CsVS₂O₈ (P3̄, No. 147) was studied in MGGAC, where its largest local magnetic moment (spin contribution) equals 1.877 μB.
A (101̄0)-oriented surface of GdLa₂O₃ (P3̄m1, No. 164) (slab thickness = 12.2 Å) was studied in DFT-PBEsol (remark: doubtful: the result may have an error that comes from the set-up or the analysis), where its largest local magnetic moment (spin contribution) equals 6.805 μB.